Calculated properties

GFN1-xTB (tight binding) run on Ge7C [P-43m] finished: cell volume per atom = 21.3 A^3/atom
DFT-PBEsol run on Ba1 Pb2 [P6/mmm] finished: formation energy from the elements = -0.44 eV/atom
PET-MAD-S 1.6 (machine-learned potential) run on CdHgSe2 [P4/mmm], at 1.5 GPa finished: cell volume per atom = 23.0 A^3/atom
DFT (LDA) run on As2 Cd1 Li4 [R-3m] finished: formation energy from the elements = -0.61 eV/atom